Computed values

Calculations on a (111) slab of cubic ordered ZrNiSn0.25Ge0.75 [P-43m] (spin-unpolarized) with r2SCAN+rVV10 yield an E_surf of 2.21 J/m^2.

With r2SCAN meta-GGA, we obtain for the (10-12) surface of Co3Be2Al [P-3m1] (no spin) a workfunction of 4.86 eV.

Calculations on monoclinic Pd11Ag24Po [Cm] with r2SCAN meta-GGA yield a total magnetic moment per atom of 0.00 Bohr magnetons per atom.

Calculations on monoclinic Na2CdTiSe4 [Pc] with r2SCAN+rVV10 yield a crystal density of 3.74 g/cc, an E_hull (compound itself excluded from the hull) of 82 meV/atom and an atomization energy per atom of 3.52 eV atom⁻¹.

With r2SCAN meta-GGA, we obtain for orthorhombic In2VO4(AsO4) [Amm2] a volume per atom of 13.3 Å^3/atom.

With r2SCAN+DMFT at 600 K with a fixed double counting, we obtain for La2TiVO6 [P21/c] (double counting: fixed, kelvin: 600) a magnetic-ion contribution to the states at the poorer edge of the DMFT gap (0 if there is no gap or a wide band sets it) of 0.00 %.

Calculations on tetragonal NbMn2Co4Bi4 [P4/mmm] with r2SCAN meta-GGA yield an average surface energy of the equilibrium crystal shape of 0.55 J/m^2, a largest {hkl} Wulff area fraction of 60 %, a particle flatness (Wulff model) of 1, a degree of elongation of the equilibrium particle shape of 1.68, an ECS sphericity of 0.86 and a ΔEf (5 nm particle) of 0.224 eV atom⁻¹.

Calculations on monoclinic UO2(SeO4) [P21/c] with r2SCAN+D4 yield a total magnetic moment per atom of 0.00 Bohr magnetons per atom.

With r2SCAN meta-GGA, we obtain for cubic MnCo10B3 [Fm-3m] a volume per atom of 10.0 Å^3/atom.

Calculations on tetragonal Ba2HgTe2 [P4/nmm] with r2SCAN+rVV10 yield a crystal density of 6.18 g/cc, an E_hull (compound itself excluded from the hull) of 70 meV/atom and an atomization energy per atom of 3.66 eV atom⁻¹.

With r2SCAN meta-GGA, we obtain for a neutral vacancy on the oxygen sublattice (V_{O}) in monoclinic Ca2MoTeO8 [P2] (under oxygen-rich conditions) an energy of formation of 2.12 eV.

With r2SCAN+rVV10, we obtain for trigonal CaY7Si8Te24 [P312] a crystal density of 4.98 g/cc, an E_hull (compound itself excluded from the hull) of 28 meV/atom, an atomization energy per atom of 4.15 eV atom⁻¹ and a N(EF) of 0.31 per eV per atom.

With the Bethe-Salpeter equation (on r2SCAN's bands, from HSE06's gap), we obtain for tetragonal Pb2HfO4 [P42/mbc] (gap: HSE06) a first bright exciton energy (based on the HSE06 gap) of 3.19 eV.

Calculations on orthorhombic Pt4Sn [Cmmm] with r2SCAN meta-GGA yield a formation energy of -0.29 eV atom⁻¹.

With the study of adsorption in HSE06 (starting from r2SCAN+D3's structures), we obtain for a (121) slab of monoclinic Ca2ZrSnN4 [P2/c] (slab: large) a ΔE_ads(CO) at the HSE06 level of -1.66 eV.

With HSE06 hybrid DFT, we obtain for Pd2(SeO3)(TeO3) [Pm] a computed minimum vertical gap between the valence and conduction bands of 2.85 eV.